Calculated properties

gaseous SnH3Me (name: trihydrido(methyl)tin) was studied in G0W0@ωB97X-D3(BJ)//ωB97X-D3(BJ) (remark: not checked against measurements), where its binding energy of occupied level 2 (counted from the highest, with levels of like energy grouped) equals 11.6 eV, its binding energy of occupied level 3 (counted from the highest, with levels of like energy grouped) equals 14.4 eV, its binding energy of occupied level 4 (counted from the highest, with levels of like energy grouped) equals 16.8 eV and its binding energy of occupied level 5 (counted from the highest, with levels of like energy grouped) equals 22.5 eV.